MnSn<sub>2</sub> (manganese distannide) in I4/mcm, #140 / HSE03 / highest spin moment of any atom: 3.722 μB [measured: ordered moment 2.33 μB (tetragonal, for Mn, 4.2 K)]